TiB2 in P6/mmm, N migration by the interstitial mechanism by RPBE on rescaled r2SCAN geometries (remark: not checked against measurements; one hop wasn't confirmed by a DFT saddle, so a barrier may be higher; reaching this path from the most stable site may cost more) → migration barrier for diffusion in three dimensions (without zero-point energy) 0.38 eV, migration barrier for diffusion in three dimensions (with zero-point energy from r2SCAN) 0.35 eV
NNb2 in P-31m, interstitial F diffusion by r²SCAN (remark: not checked against measurements; the barrier for three-dimensional diffusion is at rougher settings; one hop wasn't confirmed by a DFT saddle, so a barrier may be higher) → migration barrier for diffusion in three dimensions (without zero-point energy) 1.33 eV, migration barrier for diffusion in three dimensions (with zero-point energy) 1.31 eV